formula  system  method  remark  shortest H bond length at the most stable site at the domain wall [Å]  QB(H), lowest-energy site at the wall [e]  minimum bond length at H in the domain where the defect is lowest in energy [Å]  H Bader charge in the more stable domain [e]
H substituting for O at the 180° domain wall on (010) in ferroelectric orthorhombic (Pca2_1) HfO2  with the tetragonal pattern kept and the polar layers in register, charge +1, defect at (0.25, 0.75, 0.25) of the non-polar parent's cell, 3-fold O site, one defect per 53 Å² of wall  r2SCAN+rVV10  -  2.08  -0.65  2.10  -0.65
proton bound to O at the 180° domain wall on (11-20) in R3c LiNbO3  the Y wall, charge +1, defect at (0.25, 0.625, 0.875) of the non-polar parent's rhombohedral cell, one defect per 82 Å² of wall  r2SCAN+rVV10  the defect changes its form as the wall passes  0.99  0.62  0.98  0.59
O-bound H⁺ at the 180° DW on (010) in o-ZrO2 (Pca2_1)  with the tetragonal pattern kept and the polar layers in register, charge +1, defect at (0.25, 0.75, 0.25) of the non-polar parent's cell, 3-fold O site, one defect per 54 Å² of wall  r2SCAN+rVV10  the proton changes its anion as the wall passes  0.97  0.57  0.97  0.57
H in place of O at the 180° domain wall on (010) in polar orthorhombic (Pca21) Hf0.5Zr0.5O2  with the tetragonal pattern reversed and the polar layers in register, which is locally Pbca, cations ordered in planes that alternate along c, charge +1, defect at (0.25, 0.25, 0.25) of the non-polar parent's cell, 4-fold O site, one defect per 53 Å² of wall  r2SCAN+rVV10  -  2.11  -0.64  2.11  -0.64